First-principles data

Ca2ClFAt2 (#115)
functional: r2SCAN+D3(BJ)
remark: doubtful: the cell and its end members may not have kept one structure
mixing energy relative to CaFAt and CaClAt in the P4/nmm structure: 98.76 meV atom⁻¹